DFT results

Formula & Symmetry & Functional & Remark & Enthalpy of mixing ΔH$_{mix}$ from the P4/nmm end members ScNbGe and ScNbSn [meV/atom] \\
\hline
ordered ScNbSn$_{0.5}$Ge$_{0.5}$ & Imma, no. 74 & PBEsol & doubtful: the cell and its end members may not have kept one structure & 22.97 \\